First-principles data

Crystal; System; Theory; Remark; Result
F on O's site in amorphous In-Ga oxide (In:Ga = 1:1); Fermi level at the conduction band minimum, against ½F2 and ½O2; DD-PBE0; "a learned potential made the glass; not checked against measurements; some sites trap no further electrons"; standard deviation over sites of the formation energy (charge +1) 0.26 eV
interstitial hydrogen in low-density amorphous InGaZnO4 (5.24 g/cm³); EF = E_CBM, μ = ½E(H2); HSE06 (relaxed in HSE06); "a learned potential made the glass; not checked against measurements; some of its traps are shallow in r2SCAN, and may ionise in a larger cell"; standard deviation over sites of the formation energy (charge -1) 0.42 eV
V_O filled by two H in amorphous In-Ga-Zn-O, In:Ga:Zn = 2:3:1; Fermi level at the CB minimum, reservoirs ½O2 and ½H2; HISS; "a learned potential made the glass; not checked against measurements"; "standard deviation over sites of the formation energy (charge +2) 0.56 eV; standard deviation over sites of the formation energy (charge 0) 0.45 eV"
O at an interstitial site in amorphous In-Zn oxide (In:Zn = 1:5 at. ratio); EF = E_CBM, μ = ½E(O2); HSE06 (relaxed in HSE06); "a learned potential made the glass; not checked against measurements, and a related check on crystals missed"; "standard deviation over sites of the formation energy (charge 0) 0.21 eV; standard deviation over sites of the formation energy (charge -1) 0.35 eV; standard deviation over sites of the formation energy (charge -2) 0.47 eV"
O-site Cl dopant in amorphous InGaZnO (In/Ga/Zn = 1/3/2); Fermi level at the CB minimum, reservoirs ½Cl2 and ½O2; HSE06 (relaxed in HSE06); "a learned potential made the glass; not checked against measurements"; standard deviation over sites of the formation energy (charge +1) 0.30 eV